{"formula": "NaCdCl3", "sg": "Pm-3m", "xc": "PBEsol", "VRH Poisson's ratio": 0.346, "longitudinal sound velocity vl (polycrystalline) [km/s]": 4.190, "transverse acoustic velocity vT in polycrystalline form [km/s]": 2.035, "Debye characteristic temperature from elastic data [K]": 226.7}
{"formula": "B2 PdAl", "sg": "Pm-3m", "case": "-1.2% biaxial strain in the (001) plane", "xc": "HSE06", "mean density of states in a window of roughly ±0.2 eV centred on EF [states/eV per atom]": 0.258, "Fermi velocity averaged over the Fermi surface [10⁵ m/s]": 12.75}
{"formula": "VCo2Zn", "sg": "P4/mmm", "case": "+3% shear strain between [110] and [001]", "xc": "r2SCAN", "⟨dNN⟩ [Å]": 2.402, "distance from zinc to the closest atom in its first coordination shell [Å]": 2.480, "maximum first-shell bond length around zinc [Å]": 2.888}
{"formula": "Zr5Li", "sg": "P4/mmm", "xc": "PBEsol", "elastic tensor component C33 [GPa]": 58.20, "elastic tensor component C44 [GPa]": 46.65, "VRH Poisson's ratio": 0.279, "longitudinal sound velocity vl (polycrystalline) [km/s]": 4.086, "transverse acoustic velocity vT in polycrystalline form [km/s]": 2.262, "Debye characteristic temperature from elastic data [K]": 270.0}